Computed values

RbAcTe2 (P63/mmc)
functional: HSE06
calculated VBM–CBM gap: 2.62 eV

SrAgAuGe2 (I-4m2)
functional: HSE06
calculated VBM–CBM gap: 0.00 eV

BiSb3S4Te2 (Cm), uniaxially strained by +2% along [010], zero transverse strain
functional: HSE06+D3(BJ)
calculated VBM–CBM gap: 0.94 eV

BeHgZnTe3 (Imm2)
functional: HSE06
calculated VBM–CBM gap: 1.63 eV

Ir4Co (R-3m)
functional: HISS
calculated VBM–CBM gap: 0.00 eV

SrRhGa (P4/nmm), (001) biaxial strain, ε = -1.5%
functional: HSE06
calculated VBM–CBM gap: 0.00 eV

Ta2TiCo9 (P-3m1), (0001) biaxial strain, ε = +1.5%
functional: r2SCAN+SOC
calculated VBM–CBM gap: 0.00 eV

Zn4InGaO7 (P6_3/mmc), (11-20) biaxial strain, ε = -2.4%
functional: HSE06
calculated VBM–CBM gap: 2.82 eV
measured: Zn4InGaO7 (amorphous): optical gap 2.85 eV (298 K, nominal target composition, film Zn content differs, Tauc plot)

Al7P2As2Sb3 (I-4m2)
functional: LC-ωPBE+SOC
calculated VBM–CBM gap: 5.50 eV

BaMg2As2 (I4/mmm)
functional: HSE06
calculated VBM–CBM gap: 1.13 eV

Ga3N2Sb (Cm)
functional: r2SCAN+SOC
calculated VBM–CBM gap: 0.00 eV

AlN (F-43m), -1.5% uniaxial strain along [111]
functional: QSGW
calculated VBM–CBM gap: 5.66 eV
measured: unstrained AlN (zincblende, F-43m): band gap 5.34 eV

La2OCl (R-3m)
functional: HSE06
calculated VBM–CBM gap: 0.00 eV

Sn3SeS5 (P3m1), (0001) in-plane biaxial strain of +1.5%, no out-of-plane cell relaxation
functional: evGW0@r2SCAN
calculated VBM–CBM gap: 1.99 eV

Cu2MgGeS2Te2 (Fmm2)
functional: evGW0@r2SCAN
calculated VBM–CBM gap: 0.93 eV

La2Rh4NiPdB2 (I4/mmm)
functional: r2SCAN
calculated VBM–CBM gap: 0.00 eV

CaF2-type nickel disilicide, [110]–[001] shear strain: +6.75%
functional: r2SCAN
calculated VBM–CBM gap: 0.00 eV

In5N4As (I-4m2)
functional: PBEsol+SOC
calculated VBM–CBM gap: 0.00 eV

magnesium orthogermanate (P-3m1)
functional: DD-r2SCANH
calculated VBM–CBM gap: 7.41 eV
measured: Mg2GeO4 (spinel, Fd-3m): optical gap 5.1 eV (film, spectroscopic ellipsometry)

Na4SeS (P4/mmm), 1 + 1 superlattice
functional: HSE06
calculated VBM–CBM gap: 3.24 eV

B1 indium(III) nitride, [110] axis strained uniaxially by +1.5%
functional: MS-B86bl
calculated VBM–CBM gap: 0.00 eV
measured: unstrained InN (wurtzite, P63mc): band gap 0.67 eV (300 K)

Ti2GeSi2 (Immm)
functional: TM
calculated VBM–CBM gap: 0.00 eV

Ga4PN3 (P63mc)
functional: r2SCAN
calculated VBM–CBM gap: 1.30 eV

K2Al2SeS3 (P1)
functional: LDA
calculated VBM–CBM gap: 2.87 eV

Cu2Zn3 (P-3m1)
functional: AM05
calculated VBM–CBM gap: 0.00 eV

RbMg4Sb3 (P4/mmm)
functional: HSE06
calculated VBM–CBM gap: 1.34 eV

BaSr2In3Sn3H3 (R3)
functional: HSE06
calculated VBM–CBM gap: 0.84 eV

MgCu2Se2 (P-3m1)
functional: evGW0@PBEsol
calculated VBM–CBM gap: 1.01 eV

GeTiO4 (Pmmm)
functional: HSE06
calculated VBM–CBM gap: 3.11 eV

MgZn4S4Se (Imm2)
functional: HSE06
calculated VBM–CBM gap: 3.16 eV

TiAl3-type Pd3In (I4/mmm), at 7.5 GPa
functional: vdW-DF2
calculated VBM–CBM gap: 0.00 eV

Au2In3Sb (P-4m2)
functional: HSE06
calculated VBM–CBM gap: 0.00 eV